{"formula": "MoHfP", "sg": "P-62m, no. 189", "case": "(10-10) slab, slab thickness = 11.9 Å", "xc": "PBEsol", "mean nearest-neighbour distance [angstrom]": 2.535, "separation of the film's two opposite outermost atomic planes [angstrom]": 10.38, "minimum interatomic distance [angstrom]": 2.401}
{"formula": "SnGe", "case": "slab cut parallel to the (100) plane, approximately 11 Å thick, with Ta on the outermost Sn sites", "xc": "PBEsol", "mean nearest-neighbour distance [angstrom]": 2.602, "out-of-plane distance between the outermost atoms [angstrom]": 8.471, "distance from a substituted site to the nearest host atom in the film [angstrom]": 2.515}
{"formula": "Mo4Se3STe4", "case": "2D sheet", "xc": "PBEsol", "mean nearest-neighbour distance [angstrom]": 2.541, "out-of-plane distance between the outermost atoms [angstrom]": 3.521, "unit-cell parameter a [angstrom]": 6.725, "average nearest-neighbor distance around Se (CN = 3) [angstrom]": 2.532, "average nearest-neighbor distance around S (CN = 3) [angstrom]": 2.402}
{"formula": "gold monosulfide", "case": "slab cut parallel to the (10-10) plane, approximately 10 Å thick, with Se on the outermost S sites", "xc": "PBEsol", "mean nearest-neighbour distance [angstrom]": 2.395, "out-of-plane distance between the outermost atoms [angstrom]": 8.531, "distance from a substituted site to the nearest host atom in the film [angstrom]": 2.429}
{"formula": "Cd2Sn3O8", "sg": "C2/m", "case": "(110) surface, 10.9 Å film", "xc": "r2SCAN", "mean nearest-neighbour distance [angstrom]": 2.058, "separation of the film's two opposite outermost atomic planes [angstrom]": 9.821, "minimum interatomic distance [angstrom]": 1.919}
{"formula": "WTa", "sg": "Cmme, no. 67", "case": "(010) slab, slab thickness = 6.9 Å", "xc": "r2SCAN", "mean nearest-neighbour distance [angstrom]": 2.738, "separation of the film's two opposite outermost atomic planes [angstrom]": 4.629, "minimum interatomic distance [angstrom]": 2.694}
{"formula": "SnSeS", "sg": "Imma, no. 74", "case": "(110) slab, slab thickness = 13.3 Å", "xc": "PBEsol", "mean nearest-neighbour distance [angstrom]": 2.577, "separation of the film's two opposite outermost atomic planes [angstrom]": 11.39, "minimum interatomic distance [angstrom]": 2.476}
{"formula": "Zr4CN3", "sg": "C2/m, no. 12", "case": "(010) slab, slab thickness = 4.9 Å", "xc": "PBEsol", "mean nearest-neighbour distance [angstrom]": 2.216, "separation of the film's two opposite outermost atomic planes [angstrom]": 3.317, "minimum interatomic distance [angstrom]": 2.186}
{"formula": "In5Mg", "sg": "P-62m, no. 189", "case": "(10-10) slab, slab thickness = 15.1 Å", "xc": "PBE", "mean nearest-neighbour distance [angstrom]": 3.203, "separation of the film's two opposite outermost atomic planes [angstrom]": 12.98, "minimum interatomic distance [angstrom]": 3.162}
{"formula": "InGa2P2As", "sg": "Cm", "case": "(010) surface, 8.0 Å film", "xc": "r2SCAN", "mean nearest-neighbour distance [angstrom]": 2.386, "separation of the film's two opposite outermost atomic planes [angstrom]": 6.575, "minimum interatomic distance [angstrom]": 2.319}
{"formula": "TiZrTe4", "sg": "P2/m, no. 10", "case": "2D sheet, 1 layer thick", "xc": "PBE+D3(BJ)", "mean nearest-neighbour distance [angstrom]": 2.800, "out-of-plane distance between the outermost atoms [angstrom]": 3.644, "unit-cell parameter a [angstrom]": 3.767, "unit cell dimension b [angstrom]": 6.587}
{"formula": "SnAlY2Si2", "sg": "C2/m, no. 12", "case": "(010) slab, slab thickness = 8.3 Å", "xc": "PBEsol", "mean nearest-neighbour distance [angstrom]": 2.723, "separation of the film's two opposite outermost atomic planes [angstrom]": 6.613, "minimum interatomic distance [angstrom]": 2.535}
{"formula": "AlGaTe2", "sg": "P3m1, no. 156", "case": "2D sheet, number of layers: 2", "xc": "r2SCAN+D3(BJ)", "mean nearest-neighbour distance [angstrom]": 2.571, "out-of-plane distance between the outermost atoms [angstrom]": 13.61, "average layer spacing d_avg [angstrom]": 8.609}
{"formula": "ZrTiO4", "sg": "P2/c", "case": "(001) surface, 5.1 Å film", "xc": "PBEsol", "mean nearest-neighbour distance [angstrom]": 1.934, "separation of the film's two opposite outermost atomic planes [angstrom]": 3.499, "minimum interatomic distance [angstrom]": 1.888}
{"formula": "indium monoiodide", "case": "slab cut parallel to the (010) plane, approximately 12 Å thick, with Na on the outermost In sites", "xc": "PBEsol", "mean nearest-neighbour distance [angstrom]": 3.173, "out-of-plane distance between the outermost atoms [angstrom]": 9.431, "distance from a substituted site to the nearest host atom in the film [angstrom]": 3.001}
{"formula": "SnTiSe4", "sg": "C2/m, no. 12", "case": "2D sheet, number of layers: 3", "xc": "PBE+D3(BJ)", "mean nearest-neighbour distance [angstrom]": 2.592, "out-of-plane distance between the outermost atoms [angstrom]": 15.18, "average layer spacing d_avg [angstrom]": 5.987}
{"formula": "Ga3PAsSb", "sg": "P3m1", "case": "(11-20) surface, 8.2 Å film", "xc": "PBE", "mean nearest-neighbour distance [angstrom]": 2.454, "separation of the film's two opposite outermost atomic planes [angstrom]": 7.312, "minimum interatomic distance [angstrom]": 2.353}
{"formula": "In2TeS", "case": "2D sheet", "xc": "PBE", "mean nearest-neighbour distance [angstrom]": 2.637, "out-of-plane distance between the outermost atoms [angstrom]": 5.816, "unit-cell parameter a [angstrom]": 7.142, "average nearest-neighbor distance around Te (CN = 3) [angstrom]": 2.856, "average nearest-neighbor distance around S (CN = 3) [angstrom]": 2.567}
{"formula": "Cr3AlO4Cl4", "sg": "Amm2", "case": "sheet, 2 layers", "xc": "rev-vdW-DF2", "mean nearest-neighbour distance [angstrom]": 2.073, "out-of-plane distance between the outermost atoms [angstrom]": 12.84, "average layer spacing d_avg [angstrom]": 7.771}
{"formula": "titanium monosilicide", "sg": "Cmmm, no. 65", "case": "(100) slab, slab thickness = 5.4 Å", "xc": "PBEsol", "mean nearest-neighbour distance [angstrom]": 2.637, "separation of the film's two opposite outermost atomic planes [angstrom]": 3.685, "minimum interatomic distance [angstrom]": 2.631}
{"formula": "MoTi", "sg": "Cmme, no. 67", "case": "(010) slab, slab thickness = 9.1 Å", "xc": "LDA", "mean nearest-neighbour distance [angstrom]": 2.592, "separation of the film's two opposite outermost atomic planes [angstrom]": 6.773, "minimum interatomic distance [angstrom]": 2.548}
{"formula": "Pt2Mo-type VNi2", "sg": "Immm", "case": "(100) surface, 3.7 Å film", "xc": "r2SCAN", "mean nearest-neighbour distance [angstrom]": 2.350, "separation of the film's two opposite outermost atomic planes [angstrom]": 2.361, "minimum interatomic distance [angstrom]": 2.197}
{"formula": "CuMg", "sg": "P4mm, no. 99", "case": "(110) slab, slab thickness = 8.8 Å", "xc": "PBEsol", "mean nearest-neighbour distance [angstrom]": 2.543, "separation of the film's two opposite outermost atomic planes [angstrom]": 7.163, "minimum interatomic distance [angstrom]": 2.378}
{"formula": "LiBiCl4", "sg": "C2/m", "case": "sheet, 3 layers", "xc": "PBE+D3(BJ)", "mean nearest-neighbour distance [angstrom]": 2.631, "out-of-plane distance between the outermost atoms [angstrom]": 14.95, "average layer spacing d_avg [angstrom]": 5.913}